formula & symmetry & functional & bulk modulus [GPa] \\
\hline
Cs2Pb2STe2 & C2/m & DFT-PBEsol & 13 \\